Simulation summary

TbPdBi in F4̄3m; DFT (PBE); heat of formation -0.95 eV/atom
Li₂CaThSe₄ in Pm; r2SCAN meta-GGA; heat of formation -1.85 eV/atom
UPd₂Ga in Pnma; r2SCAN meta-GGA; heat of formation -0.62 eV/atom
Tl₂TeBr₆ in I4/m; rev-vdW-DF2; heat of formation -0.62 eV/atom
LaIrSnGe2 in I4mm; r2SCAN meta-GGA; heat of formation -0.68 eV/atom
CaB₂O₄ in Ama2; r2SCAN meta-GGA; heat of formation -2.87 eV/atom [expt.: CaB2O4 (Pbcn): formation enthalpy = -2031 kJ/mol (298 K)]
Be₂BCN in P6₃/mmc; HSE06 hybrid DFT; heat of formation -0.65 eV/atom
AlOBr in Pca2₁; rev-vdW-DF2; heat of formation -2.26 eV/atom